First-principles data

| formula | space group | system | theory | substitutional energy [eV] |
|---|---|---|---|---|
| MoSi3C4 | Cm, #8 | Ga-for-Si substitution (Ga_Si) (site 5 of 6), 1/12 substitution | GGA-PBE | 1.28 |